DFT results

vdW-DF2 run on AgCu4Al2 (I4/mmm) (remark: doubtful: it includes the strain energy of another functional's geometry) finished: energy of formation = -0.04 eV per atom